Calculated properties

Formula; Space group; lab value; Functional; Remark; Result
monoclinic Ti4N4SO; Cm, #8; -; GGA-PBE; -; "ρ_calc 2.859 g/cc; ⟨dNN⟩ 1.923 Å; unit cell dimension a 5.965 Å; cell length b 10.67 Å; unit cell dimension c 5.395 Å; β (conventional cell) 91.07 degrees"
monoclinic MgZn3Sn2O8; Pm, #6; -; GGA-PBE; -; "ρ_calc 5.793 g/cc; ⟨dNN⟩ 1.978 Å; unit cell dimension a 5.264 Å; cell length b 3.276 Å; unit cell dimension c 9.738 Å; β (conventional cell) 90.91 degrees"
orthorhombic Mg2ZnO3; Cmc21, #36; -; GGA-PBE; -; "ρ_calc 3.665 g/cc; ⟨dNN⟩ 1.988 Å; unit cell dimension a 9.881 Å; cell length b 5.703 Å; unit cell dimension c 5.210 Å; average distance between Zn and its 4 nearest neighbours 2.013 Å"
rhombohedral Sc2InGaO6; R3, #146; -; GGA-PBEsol; -; "ρ_calc 5.404 g/cc; ⟨dNN⟩ 2.017 Å; unit cell dimension a 5.272 Å; unit cell dimension c 14.19 Å; average distance between In and its 6 nearest neighbours 2.199 Å; average distance between Ga and its 6 nearest neighbours 2.023 Å"
trigonal In3Ga3Sb5P; P31m, #157; -; GGA-PBEsol; -; "ρ_calc 5.529 g/cc; ⟨dNN⟩ 2.581 Å; unit cell dimension a 7.576 Å; unit cell dimension c 7.211 Å; average distance between Sb and its 4 nearest neighbours 2.729 Å; average distance between P and its 4 nearest neighbours 2.497 Å"
TaV3; Fm-3m; -; GGA-PBEsol; -; "ρ_calc 9.758 g/cc; ⟨dNN⟩ 2.642 Å; unit cell dimension a 6.102 Å; average distance between V and its 8 nearest neighbours 2.642 Å; average distance between Ta and its 8 nearest neighbours 2.642 Å"
orthorhombic Nb2O5; Pbam, #55; Nb2O5 (phase not stated): density = 4.5 g/cm³; LDA; -; "ρ_calc 3.790 g/cc; ⟨dNN⟩ 1.840 Å; unit cell dimension a 5.584 Å; cell length b 11.89 Å; unit cell dimension c 3.509 Å; average distance between Nb and its 5 nearest neighbours 1.911 Å"
cubic ordered TlBr0.75Cl0.25; Pm-3m, #221; -; GGA-PBEsol; -; "ρ_calc 6.599 g/cc; ⟨dNN⟩ 3.251 Å; unit cell dimension a 6.503 Å; average distance between Br and its 6 nearest neighbours 3.251 Å; average distance between Cl and its 6 nearest neighbours 3.251 Å"
orthorhombic FeNi3Si2; Amm2, #38; -; GGA-PBEsol; -; "ρ_calc 7.562 g/cc; ⟨dNN⟩ 2.317 Å; unit cell dimension a 3.798 Å; cell length b 3.809 Å; unit cell dimension c 8.746 Å; average distance between Fe and its 14 nearest neighbours 2.567 Å"
tetragonal Mg2HfTiO6; P4mm, #99; -; GGA-PBEsol; -; "ρ_calc 4.779 g/cc; ⟨dNN⟩ 1.922 Å; unit cell dimension a 5.387 Å; unit cell dimension c 4.442 Å; average distance between Mg and its 12 nearest neighbours 2.697 Å"
cubic Ni4MnAl3; Im-3m, #229; -; GGA-PBEsol; not the ground state; "ρ_calc 6.588 g/cc; ⟨dNN⟩ 2.475 Å; unit cell dimension a 5.717 Å; average distance between Al and its 8 nearest neighbours 2.475 Å; average distance between Mn and its 8 nearest neighbours 2.475 Å"
orthorhombic SrTe2O6; Cmcm, #63; -; r²SCAN; -; "ρ_calc 5.766 g/cc; ⟨dNN⟩ 1.999 Å; unit cell dimension a 5.542 Å; cell length b 12.41 Å; unit cell dimension c 7.347 Å; average distance between Sr and its 10 nearest neighbours 2.897 Å"
trigonal Sr4AlGa3Si4H4; P3m1, #156; -; r²SCAN; -; "ρ_calc 3.875 g/cc; ⟨dNN⟩ 2.101 Å; unit cell dimension a 8.358 Å; unit cell dimension c 4.980 Å; average nearest-neighbor distance for aluminum atoms 1.734 Å; average nearest-neighbor distance for gallium atoms 1.741 Å"
orthorhombic Ba2SrCaTi4O12; Imm2, #44; -; LDA; -; "ρ_calc 5.493 g/cc; ⟨dNN⟩ 2.042 Å; unit cell dimension a 5.522 Å; cell length b 15.53 Å; unit cell dimension c 5.541 Å; average distance between Sr and its 12 nearest neighbours 2.725 Å"
CuPt; P4/mmm; CuPt (hongshiite, R-3m): density = 15.75 g/cm³; GGA-PBEsol; -; "ρ_calc 16.18 g/cc; ⟨dNN⟩ 2.626 Å; average distance between Cu and its 12 nearest neighbours 2.661 Å; average distance between Pt and its 12 nearest neighbours 2.661 Å"
TaNbV2O10; P1; -; GGA-PBEsol; -; "ρ_calc 4.921 g/cc; ⟨dNN⟩ 1.773 Å; unit cell dimension a 5.422 Å; cell length b 5.423 Å; unit cell dimension c 6.434 Å; average distance between Nb and its 6 nearest neighbours 1.987 Å"